DFT results

RuTi2Ge2 in P4/mbm, No. 127 was studied in DFT-r2SCAN, where its Ru quadrupolar coupling constant CQ (absolute value) equals 22.7 MHz, its max. NQR freq. (Ru) equals 6.81 MHz, its principal EFG component Vzz at the Ge site equals 7.68 ×10²¹ V/m², its η of the EFG at Ge equals 0.21, its Ge quadrupolar coupling constant CQ (absolute value) equals 36.4 MHz and its max. NQR freq. (Ge) equals 6.04 MHz.
Within DFT-r2SCAN, Zn2NiBa in Cmcm, No. 63 is found to have a Ni quadrupolar coupling constant CQ (absolute value) of 15.3 MHz, a max. NQR freq. (Ni) of 7.72 MHz, a principal EFG component Vzz at the Zn site of 6.43 ×10²¹ V/m², a η of the EFG at Zn of 0.17, a Zn quadrupolar coupling constant CQ (absolute value) of 19.0 MHz and a max. NQR freq. (Zn) of 5.65 MHz.
Within DFT-r2SCAN, Rb2Pd(NO2)2Cl2 in Cmce is found to have a N quadrupolar coupling constant CQ (absolute value) of 3.80 MHz, a max. NQR freq. (N) of 3.14 MHz, a principal EFG component Vzz at the Cl site of 16.8 ×10²¹ V/m², a η of the EFG at Cl of 0.21, a Cl quadrupolar coupling constant CQ (absolute value) of 33.2 MHz and a max. NQR freq. (Cl) of 16.7 MHz.
Within DFT-r2SCAN, AlTa in P2_1/m, No. 11 is found to have an Al quadrupolar coupling constant CQ (absolute value) of 5.99 MHz and a max. NQR freq. (Al) of 1.61 MHz.
Sc3Ni2B2N3 in I4/mmm, No. 139 was studied in DFT-r2SCAN, where its B quadrupolar coupling constant CQ (absolute value) equals 1.52 MHz and its max. NQR freq. (B) equals 0.761 MHz.
MgTaNbO6 in P21212 was studied in DFT-r2SCAN, where its Nb quadrupolar coupling constant CQ (absolute value) equals 55.7 MHz and its max. NQR freq. (Nb) equals 9.20 MHz.
Cr4LaN4 in I4/m, No. 87 was studied in DFT-r2SCAN, where its Cr quadrupolar coupling constant CQ (absolute value) equals 11.3 MHz, its max. NQR freq. (Cr) equals 5.69 MHz, its principal EFG component Vzz at the N site equals -0.81 ×10²¹ V/m², its η of the EFG at N equals 0.58, its N quadrupolar coupling constant CQ (absolute value) equals 0.403 MHz and its max. NQR freq. (N) equals 0.360 MHz.
Al2Au8Sc in C2/m, No. 12 was studied in DFT-r2SCAN, where its Al quadrupolar coupling constant CQ (absolute value) equals 3.69 MHz and its max. NQR freq. (Al) equals 1.10 MHz.
Within DFT-r2SCAN, Ga2Ru4MnCr in P4/mmm, No. 123 is found to have a Mn quadrupolar coupling constant CQ (absolute value) of 2.10 MHz, a max. NQR freq. (Mn) of 0.599 MHz, a principal EFG component Vzz at the Ru site of 1.16 ×10²¹ V/m², a η of the EFG at Ru of 0.67, a Ru quadrupolar coupling constant CQ (absolute value) of 12.9 MHz and a max. NQR freq. (Ru) of 3.61 MHz.
InTi8Sb2 in C2/m, No. 12 was studied in DFT-r2SCAN, where its Sb quadrupolar coupling constant CQ (absolute value) equals 54.0 MHz and its max. NQR freq. (Sb) equals 15.9 MHz.
ZnSrC in C2/m, No. 12 was studied in DFT-r2SCAN, where its Zn quadrupolar coupling constant CQ (absolute value) equals 5.07 MHz, its max. NQR freq. (Zn) equals 1.37 MHz, its principal EFG component Vzz at the C site equals -6.87 ×10²¹ V/m² and its η of the EFG at C equals 0.03.
LiNa4IO6 in C2/m, No. 12 was studied in DFT-r2SCAN, where its I quadrupolar coupling constant CQ (absolute value) equals 102 MHz and its max. NQR freq. (I) equals 30.6 MHz.
ordered Ba0.5Ca0.5Pt in P-6m2, No. 187 was studied in DFT-r2SCAN, where its Ca quadrupolar coupling constant CQ (absolute value) equals 2.66 MHz and its max. NQR freq. (Ca) equals 0.571 MHz.
Ga2CoMn in P4/mmm, No. 123 was studied in DFT-r2SCAN, where its Co quadrupolar coupling constant CQ (absolute value) equals 81.3 MHz, its max. NQR freq. (Co) equals 17.4 MHz, its principal EFG component Vzz at the Ga site equals -3.41 ×10²¹ V/m², its η of the EFG at Ga equals 0.02, its Ga quadrupolar coupling constant CQ (absolute value) equals 14.1 MHz and its max. NQR freq. (Ga) equals 7.05 MHz.
CrLa2LiO6 in P-1, No. 2 was studied in r2SCAN+U, where its Cr quadrupolar coupling constant CQ (absolute value) equals 32.0 MHz and its max. NQR freq. (Cr) equals 16.3 MHz.
ScMgZr2N in P4/mmm was studied in DFT-r2SCAN, where its Mg quadrupolar coupling constant CQ (absolute value) equals 0.601 MHz, its max. NQR freq. (Mg) equals 0.180 MHz, its principal EFG component Vzz at the Zr site equals -15.3 ×10²¹ V/m², its η of the EFG at Zr equals 0.35, its Zr quadrupolar coupling constant CQ (absolute value) equals 65.2 MHz and its max. NQR freq. (Zr) equals 19.1 MHz.
MgZnGa2 in Pnma was studied in DFT-r2SCAN, where its Zn quadrupolar coupling constant CQ (absolute value) equals 5.22 MHz and its max. NQR freq. (Zn) equals 1.53 MHz.
Gd3Mg3CuIn2 in P-62m was studied in DFT-r2SCAN, where its Mg quadrupolar coupling constant CQ (absolute value) equals 0.556 MHz, its max. NQR freq. (Mg) equals 0.162 MHz, its principal EFG component Vzz at the Cu site equals -0.35 ×10²¹ V/m², its η of the EFG at Cu equals 0.60, its Cu quadrupolar coupling constant CQ (absolute value) equals 1.89 MHz and its max. NQR freq. (Cu) equals 1.00 MHz.
Within DFT-r2SCAN, Ga4Zn3NiLa2 in P-4m2, No. 115 is found to have a Ni quadrupolar coupling constant CQ (absolute value) of 2.56 MHz and a max. NQR freq. (Ni) of 1.28 MHz.
Zn2Ba in C2/c, No. 15 was studied in DFT-r2SCAN, where its Zn quadrupolar coupling constant CQ (absolute value) equals 7.01 MHz and its max. NQR freq. (Zn) equals 1.96 MHz.
Within r2SCAN+rVV10, PuMnRbSe3 in P2_1/m, No. 11 is found to have a Mn quadrupolar coupling constant CQ (absolute value) of 19.3 MHz and a max. NQR freq. (Mn) of 5.36 MHz.
Rh3RuLa2P4 in P-4m2, No. 115 was studied in DFT-r2SCAN, where its Ru quadrupolar coupling constant CQ (absolute value) equals 60.0 MHz and its max. NQR freq. (Ru) equals 18.0 MHz.
Within DFT-r2SCAN, V5NbSb2 in P-4m2, No. 115 is found to have a Sb quadrupolar coupling constant CQ (absolute value) of 43.6 MHz and a max. NQR freq. (Sb) of 13.0 MHz.
Pd9Mg2La in P4/mmm, No. 123 was studied in DFT-r2SCAN, where its Mg quadrupolar coupling constant CQ (absolute value) equals 0.757 MHz and its max. NQR freq. (Mg) equals 0.227 MHz.
AlBa3S4Br in Pnma, No. 62 was studied in r2SCAN+rVV10, where its Br quadrupolar coupling constant CQ (absolute value) equals 33.6 MHz and its max. NQR freq. (Br) equals 18.7 MHz.
Within DFT-r2SCAN, Al2PdSc3 in P4/mmm, No. 123 is found to have an Al quadrupolar coupling constant CQ (absolute value) of 0.369 MHz and a max. NQR freq. (Al) of 0.111 MHz.
Within DFT-r2SCAN, Ni9GaSb2 in P4/mmm is found to have a Sb quadrupolar coupling constant CQ (absolute value) of 23.0 MHz and a max. NQR freq. (Sb) of 6.91 MHz.
AlGa2Zr5 in I4/mcm, No. 140 was studied in DFT-r2SCAN, where its Al quadrupolar coupling constant CQ (absolute value) equals 1.03 MHz and its max. NQR freq. (Al) equals 0.310 MHz.
Within DFT-r2SCAN, Zr3GeB in Cmcm, No. 63 is found to have a B quadrupolar coupling constant CQ (absolute value) of 0.390 MHz and a max. NQR freq. (B) of 0.196 MHz.
Al3Ti2Hf in Cmmm, No. 65 was studied in DFT-r2SCAN, where its Ti quadrupolar coupling constant CQ (absolute value) equals 14.6 MHz and its max. NQR freq. (Ti) equals 3.12 MHz.
Within r2SCAN+U, Cr3GaNa4O8 in R-3m, No. 166 is found to have a Cr quadrupolar coupling constant CQ (absolute value) of 3.61 MHz and a max. NQR freq. (Cr) of 1.82 MHz.
TaOF3 in P4_2/mnm, No. 136 was studied in r2SCAN+rVV10, where its O quadrupolar coupling constant CQ (absolute value) equals 0.999 MHz and its max. NQR freq. (O) equals 0.293 MHz.